When CF2 adsorbed on dried amorphous SiO2, with strained, exposed Si and 1.4 free OH per nm² (coverage 0.69 per nm², intact) is calculated with r²SCAN+rVV10 (remark: one small patch, and a learned potential made the glass; the surface is metastable, as it has a lower form; at best metastable, as a reacted form is lower in r2SCAN+rVV10), the sum of the net atomic Bader charges over the adsorbate is 0.03 e and the change in vacuum level on adsorption is -0.11 eV.

We ran r²SCAN-D4//ωB97X-D3(BJ) on the dissociative (e,2e) reaction of gas-phase GeHFCl leading to neutral GeHCl and the F⁺ ion (remark: not checked against measurements) and found that its thermochemical threshold E_th(0 K) is 21.54 eV.